## Hf2TiSe4S2 (space group No. 12)
r2SCAN+D3(BJ) results
remark: doubtful: differences from other cells or methods may come from unequal k-meshes, smearings or other settings
wavenumber of the lowest-lying optical phonon at the Brillouin zone centre (negative if imaginary): -52.19 cm-1

## wurtzite-derived Zn3MoN4
HSE06 results
calculated VBM–CBM gap: 3.29 eV

## HfZr2VN4 (space group No. 10), on the lattice of HfZr2TaN4
PBEsol results
total magnetic moment per atom: 0.15 μB per atom

## La3P2Te (space group Immm)
r2SCAN results
remark: without LO-TO splitting
maximum zone-center phonon frequency (no LO-TO splitting): 252 cm-1